DFT results

## RhPt3Sn4 (P2/m)
r2SCAN results
resistivity times mean free path along worst axis: 16.6 ×10⁻¹⁶ Ω m²